First-principles data

Ru5Rh2 (C2/m), Ir substituting for Rh, 1 in 10 | r2SCAN meta-GGA | ΔE_sub: -0.1 eV
GaAlP2 (Pmc21), (010) surface, 13.3 Å film | HSE06@PBE | EA: 3.5 eV
InAlO3 (R3c) | GGA-PBE | compression modulus: 167 GPa
Fe₃MnPtNi (P4mm, no. 99), (110) surface plane, film 7.2 angstroms in thickness | r2SCAN meta-GGA | magnetic moment per atom: 2.3 Bohr magnetons per atom
KAlGeO4 (P31c), V substituting for Ge, 1 in 6 | DFT-LDA (remark: doubtful: it includes the strain energy of another functional's geometry) | ΔE_sub: -1.1 eV
Ge₂SiN₄ (Cc, no. 9), neutral Ge vacancy (site 1 of 2), calculated in a cell of 28 atoms | GGA-PBE | calculated widest DOS gap near the Fermi level E_F: 1.906 eV | calculated occupied-unoccupied gap: 0.000 eV
ordered Hf₀.₅Zr₀.₂₅Ti₀.₂₅O₂ (Pmm2, no. 25), N dopant on an O site (site 2 of 6), substitution level 1/16 | PBE+U | total spin magnetic moment of the cell: 1 μB | maximum atom-resolved spin moment: 0.575 μB
Sc₂O₃ (scandium oxide) (P-3m1, no. 164), N dopant on an O site (6-fold site), x_N = 11.1% | GGA-PBEsol | total spin magnetic moment of the cell: 1 μB | maximum atom-resolved spin moment: 0.602 μB
L10 NiFe (P4/mmm), (110) surface, 5.2 Å film | GGA-PBEsol | density of states within about 0.2 eV of the Fermi energy: 1.025 states/eV per atom | spin polarization around the Fermi energy: -57.89 % | maximum atom-resolved spin moment: 2.913 μB
CoAg (R-3m, no. 166), (11-20) surface plane, film 8.1 angstroms in thickness | GGA-PBE | density of states within about 0.2 eV of the Fermi energy: 1.116 states/eV per atom | spin polarization around the Fermi energy: -68.23 % | maximum atom-resolved spin moment: 1.852 μB
ordered Hf₀.₅Ti₀.₅GaAs (C2, no. 5), Zr dopant on a Ti site, substitution level 1/6 | GGA-PBEsol | cell length a: 5.130 angstrom | b: 8.673 angstrom | unit-cell parameter c: 5.163 angstrom | ⟨d⟩ from the doped site to its 10 NNs: 2.869 angstrom | relative variation of the volume per atom: 1.051 %
ordered W₀.₅Mo₀.₅Se₂ (Pmma, no. 51) | r2SCAN meta-GGA | hole conductivity effective mass (directional harmonic mean): 0.841 m0